Computed values

Calculations on an O atom (bonded to 3 In; to 4 In without the defect; 2.29 Å from the defect) at an O vacancy (charge +2; the missing O was bonded to 4 In; nearest metals In at 2.4 Å, In at 2.4 Å, In at 2.6 Å, In at 2.7 Å and In at 3.6 Å) in amorphous In-Zn-O with In:Zn = 5:1 with r2SCAN (remark: not checked against measurements; a learned potential made the glass; without the cell's charged background, about 0.2 eV higher per unit of positive charge; with the core hole its sign may differ) yield an initial-state O 1s binding-energy shift (relative to its element's mean in the defect-free film) of -0.03 eV and an initial-state O 1s binding-energy shift (relative to the same atom without the defect) of 0.27 eV.

Calculations on Au on Zn's site in wurtzite ZnO (P63mc) (in its lowest form at each charge) with HSE06 (remark: not checked against measurements) yield a lowest principal value of the elastic dipole (positive if it expands the crystal) (charge 0) of 3.5 eV, a middle principal value of the elastic dipole (positive if it expands the crystal) (charge 0) of 5.8 eV and a highest principal value of the elastic dipole (positive if it expands the crystal) (charge 0) of 10.4 eV.

With r2SCAN, we obtain for an O atom (bonded to 3 Zn; to 4 Zn without the defect; 3.45 Å from the defect) at an O vacancy holding two H (charge +2; as one H on metal and a hydroxyl; the missing O was bonded to 4 Zn; nearest metals Zn at 1.7 Å, Zn at 2.0 Å, Zn at 2.2 Å, Zn at 2.6 Å and In at 3.1 Å) in amorphous In-Zn-O with In:Zn = 1:5 (remark: such values missed their lab check; a learned potential made the glass; includes a lasting rearrangement of the glass) a quadrupole coupling C_Q of ¹⁷O of 3.20 MHz and a field-gradient asymmetry η of 0.54.

Calculations on the reaction Si-CH3 + HBr → Si-Br + CH4 of one molecule with one Si-CH3 bond in OSG network (SiCOH) of composition Si22C22O33H66 with as many CH3 groups as silicon atoms (at the top of the barrier for cleaving one typical 1.84 Å bond between the attacked Si center with 3 O and 1 C ligands and a leaving C connected to 3 H and 1 Si at 109, 112 and 112 degrees to that bond) with r2SCAN+rVV10 (remark: the glass is a bond-switching model) yield a Bader charge of the attacked Si of 3.15 e, a Bader charge of the leaving C of -0.30 e, a Bader charge of the molecule's Br of -0.68 e and a Bader charge of the transferred H of -0.07 e.